Computed values

formula, space group, system, theory, remark, result
diamond cubic Si, Fd-3m, "interstitial Tc, charge +1", DFT (r2SCAN), such values missed their lab check; one k-point can split like atoms by about 0.3 eV; the frozen core may make Si's shifts 10 to 20% too large, "initial-state Si 2p BE shift vs. the perfect crystal (avg. of 4 atoms, 2.4 Å from defect center) 0.79 eV; initial-state Si 2p BE shift vs. the perfect crystal (avg. of 6 atoms, 2.7 Å from defect center) 0.46 eV; initial-state Si 2p BE shift vs. the perfect crystal (avg. of 5 atoms, 4.5 Å from defect center) 0.30 eV"
α-quartz silicon(IV) oxide, -, "substitutional Ge on the Si site paired with an O vacancy, charge state +2", DFT (r2SCAN), such values missed their lab check; an unsure alignment, "initial-state Si 2p BE shift vs. pristine bulk (one atom, 3.3 Å from defect center) 1.35 eV; initial-state O 1s BE shift vs. pristine bulk (one atom, 3.5 Å from defect center) 2.77 eV; initial-state Si 2p BE shift vs. pristine bulk (one atom, 3.8 Å from defect center) 1.42 eV; initial-state O 1s BE shift vs. pristine bulk (one atom, 4.2 Å from defect center) 3.90 eV; initial-state Si 2p BE shift vs. pristine bulk (one atom, 4.3 Å from defect center) 1.73 eV; initial-state O 1s BE shift vs. pristine bulk (one atom, 4.8 Å from defect center) 1.64 eV"
4H-carborundum, "P6_3mc, No. 186", "interstitial C paired with an O interstitial defect, 4H structure, charge state 0, at the carbon site coordinated by 4 silicon atoms at 1.88 to 1.90 Å", DFT (r2SCAN), such values missed their lab check; the frozen core may make Si's shifts 10 to 20% too large, "initial-state Si 2p BE shift vs. pristine bulk (one atom, 1.3 Å from defect center) -0.10 eV; initial-state Si 2p BE shift vs. pristine bulk (one atom, 2.3 Å from defect center) -0.28 eV; initial-state Si 2p BE shift vs. pristine bulk (one atom, 2.6 Å from defect center) -0.26 eV; initial-state Si 2p BE shift vs. pristine bulk (one atom, 2.8 Å from defect center) 0.57 eV; Si 2p binding energy shift from the defect-free crystal in the initial-state approximation, for one atom 3.0 Å from the defect centre (lower value of 2 site types at this distance) -0.26 eV; Si 2p BE shift vs. defect-free bulk in the initial-state approximation (single atom 3.0 Å from the defect centre, higher-valued of 2 environments at this distance) 0.13 eV"
zircon (ZrSiO4), -, "oxygen–zirconium divacancy, charge state -2", DFT (r2SCAN), such values missed their lab check, "initial-state Si 2p BE shift vs. pristine bulk (one atom, 3.3 Å from defect center) -0.84 eV; O 1s binding energy shift from the defect-free crystal in the initial-state approximation, for one atom 3.4 Å from the defect centre (lower value of 2 site types at this distance) -1.54 eV; O 1s BE(defective) − BE(pristine), initial state only, 2-atom mean for the higher-valued of 2 kinds of site at 3.4 Å from the defect centre -0.45 eV; initial-state Si 2p BE shift vs. pristine bulk (one atom, 3.5 Å from defect center) 0.09 eV; initial-state O 1s BE shift vs. pristine bulk (one atom, 3.5 Å from defect center) 0.10 eV; initial-state O 1s BE shift vs. pristine bulk (one atom, 5.2 Å from defect center) 0.76 eV"
beta-trisilicon tetranitride, -, "substitutional C on the N site, charge state +1, at the N site with 3 Si neighbors at 1.73 Å", DFT (r2SCAN), such values missed their lab check; the frozen core may make Si's shifts 10 to 20% too large, "initial-state Si 2p BE shift vs. the perfect crystal (avg. of 3 atoms, 1.9 Å from defect center) 0.36 eV; initial-state Si 2p BE shift vs. the perfect crystal (avg. of 3 atoms, 2.9 Å from defect center) 0.93 eV"
zinc-blende SiGe, F-43m, "vacancy of Ge next to interstitial O, an ordered alloy, charge 0", DFT (r2SCAN), such values missed their lab check; one k-point can split like atoms by about 0.3 eV; the frozen core may make Si's shifts 10 to 20% too large, "initial-state Si 2p BE shift vs. the perfect crystal (avg. of 2 atoms, 1.9 Å from defect center) 0.81 eV; initial-state Si 2p BE shift vs. the perfect crystal (avg. of 2 atoms, 2.6 Å from defect center) 0.26 eV; initial-state Si 2p BE shift vs. the perfect crystal (avg. of 2 atoms, 4.2 Å from defect center) -0.09 eV"
Si2N2O, Cmc21, "B on Si's site next to F on O's site, charge 0", DFT (r2SCAN), such values missed their lab check; the frozen core may make Si's shifts 10 to 20% too large, "initial-state Si 2p BE shift vs. pristine bulk (one atom, 2.7 Å from defect center) 0.17 eV; initial-state Si 2p BE shift vs. pristine bulk (one atom, 2.9 Å from defect center) -0.01 eV; initial-state Si 2p BE shift vs. the perfect crystal (avg. of 2 atoms, 3.1 Å from defect center) -0.04 eV; initial-state Si 2p BE shift vs. pristine bulk (one atom, 3.2 Å from defect center) -0.01 eV; initial-state Si 2p BE shift vs. pristine bulk (one atom, 3.3 Å from defect center) -0.12 eV; initial-state Si 2p BE shift vs. pristine bulk (one atom, 3.4 Å from defect center) -0.12 eV"